{"compound": "Ta5Au", "space_group": "Cmmm", "system": "(100) surface, 3.4 Å film", "method": "hybrid DFT (HSE06)", "remark": "doubtful: it includes the strain energy of another functional's geometry", "surface energy [J/m2]": 2.66}
{"compound": "Al₁₂W", "space_group": "#204", "system": "Hg incorporated on the Al sublattice, 1 in 24", "method": "DFT-PBEsol", "density of states within about 0.4 eV of the Fermi level [states/eV per atom]": 0.384}
{"compound": "PbSnPo2", "space_group": "R-3m", "system": "(11-20) surface, 4.6 Å film", "method": "hybrid DFT (HSE06)", "ionization potential [eV]": 4.57}
{"compound": "AlGaIn₂Sc₈", "space_group": "#44", "method": "DFT (r2SCAN)", "density of states within about 0.4 eV of the Fermi level [states/eV per atom]": 1.068, "energy of mixing from Sc4InAl and Sc4InGa in the P-6m2 structure [meV/atom]": -2.557}
{"compound": "BrCl₂Cs₃", "space_group": "#164", "method": "HSE06@PBE", "calculated band gap [eV]": 5.67}
{"compound": "BFS", "space_group": "#38", "system": "Br incorporated on the S sublattice, 1 in 8", "method": "r²SCAN+D3(BJ)", "lattice constant a [Å]": 3.004, "lattice constant b [Å]": 6.377, "lattice constant c [Å]": 5.402, "mean distance from the doped site to its 2 nearest neighbours [Å]": 2.023, "change in volume per atom [%]": -0.030}
{"compound": "Cr₂N₅TiW₂", "space_group": "#156", "system": "neutral W-site vacancy (site 1 of 2), 40-atom cell", "method": "hybrid DFT (HSE06)", "density of states within about 0.4 eV of the Fermi level [states/eV per atom]": 0.196, "spin polarisation near the Fermi level [%]": -20.76, "net spin moment of the cell [μB]": 23.95, "largest spin moment on one atom [μB]": 2.541}
{"compound": "CuZn₆Zr₂", "space_group": "#164", "method": "DFT-PBEsol", "volume [Å³/atom]": 15.3}